Computed values

When the etch step (*Ge)GeBr3 + H2O(g) → *GeH + GeBr3(OH)(g) (H2O breaking the last Ge-Ge back bond) on Ge(111), with one H on each top Ge atom (1.25 nm² cell) is calculated with r2SCAN+rVV10 (remark: its k-points omit Γ, so the gap may be too wide), the lowest unoccupied level of the slab (after the step, with any gaseous product gone, relative to vacuum) is -3.20 eV.
We ran HSE06-D3(BJ)//r2SCAN+rVV10 on the reaction O-Si(SiCl3)Cl2* + H2 → O-SiH(SiCl3)Cl* + HCl (co-reactant's ligand exchange; following O-H* + Si2Cl6 → O-Si(SiCl3)Cl2* + HCl; the grafted Si is bonded to one O of the surface; SiCl3 = trichlorosilyl) on α-cristobalite SiO2(101) surface with 4.9 single silanol groups/nm² (1.63 nm² cell) and found that its lowest unoccupied level of the slab (after the step, with any gaseous product gone, relative to vacuum) is -1.54 eV.